DFT results

When NiZnSe$_2$ in R-3m, #166 is calculated with GGA-PBE, the volume is 17 Å³ per atom. We ran revPBE+D3(BJ) on wurtzite zinc(II) oxide and found that its bulk modulus is 132 GPa. Measurements on it find a bulk modulus of 143 GPa (hexagonal, 293 K, polycrystal average from single-crystal data). We ran LAK on WNbO4 in Cmmm (at 4 GPa) and found that its density of states within about 0.2 eV of the Fermi level is 0.476 states/eV per atom. We ran rev-vdW-DF2 on NiBr$_3$ in R-3, #148 (using the CrBr$_3$ cell parameters) and found that its net moment is 0.2 μB per atom. We ran r²SCAN on Pb$_2$HfTiO$_6$ in R3m, #160 (remark: doubtful) and found that its mean electron mass is 1.29 electron masses. We ran LAK on Tl$_6$SiGeF$_{14}$ in Cmmm, #65 (pressure: 6 GPa) and found that its theoretical band gap is 3.8 eV. When Mg$_3$Pb$_5$S$_7$Se in R3m, #160 ((0001)-plane biaxial strain: -0.8%) is calculated with PET-MAD-S 1.6 (machine-learned potential), the energy relative to the unstrained cell is 0.954 meV/atom and the mean in-plane stress, positive in tension is -0.808 GPa. When NbCo$_2$Ru in P4/mmm, #123 is calculated with r²SCAN, the density of states within about 0.2 eV of the Fermi level is 0.919 states/eV per atom and the mean Fermi velocity is 3.498 10⁵ m/s.